Simulation summary

aqueous [ReO3(H2PO4)(H2O)2], octahedral, singlet, ligand bound by 1 phosphoryl O, protonated at phosphoryl O ×2; ligand, in any protonation state: phosphate
functional: B3LYP-D4/C-PCM with 12 explicit outer waters
⟨r(Re–O_phosphoryl)⟩: 2.045 Å
average rhenium–oxo bond length: 1.722 Å
⟨r(Re–OH2)⟩: 2.217 Å
no. of H-bonds donated to outer H₂O: 4
hydrogen-bond number NHB (donor: outer waters, acceptor: solute): 5